DFT (PBEsol) gives AlIn2Ga2N5 (space group R-3m) (remark: doubtful) a harmonic mean of the directional hole effective masses of 0.647 m_0.
r2SCAN+D3(BJ) predicts that Cd3Sc3As3Se2S (space group Cm) (remark: doubtful) has a harmonic mean of the directional hole effective masses of 1.729 m_0.
mBJ predicts that Y3LaO8 (space group Cm) has a harmonic mean of the directional hole effective masses of 1.764 m_0.
DFT-LDA gives TlIrZrMg (space group F-43m) a harmonic mean of the directional hole effective masses of 0.498 m_0.